| compound | space group | theory | result |
|---|---|---|---|
| monoclinic Li$_3$Cr$_2$PuS$_6$ | C2/m | r2SCAN shifted to the HSE06 gap | refractive index at long wavelengths 2.65; electronic permittivity 7.03; refractive index at 589 nm 2.89; birefringence at long wavelengths 0.327; birefringence at 589 nm 0.560; onset of direct absorption at 1 per μm 1.89 eV |
| K3Sc3HfSe8 | R-3m | r2SCAN+rVV10 | electron density of states mass 0.76 m_e; effective density of conduction states at 300 K 1.7e+19 per cm³; distance to the next conduction band 0.11 eV; hole mass 0.56 m_e; hole density of states mass 1.4 m_e; effective density of valence states at 300 K 4.3e+19 per cm³ |
| tetragonal Cs$_3$MoF$_8$ | I$\bar{4}$2m | r2SCAN+U | nearest neighbours (Mo–F) 1.99 Å; nearest neighbours (Cs–F) 2.93 Å |
| ScPdSi | Pnma | r²SCAN | unscreened plasma energy of free electrons 3.17 eV; least unscreened plasma energy over polarisations 2.41 eV; lowest plasmon 16.87 eV; sunlight absorbed by an opaque piece 49 %; daylight through a 10 nm film 28 %; width of hyperbolic range 0.00 eV |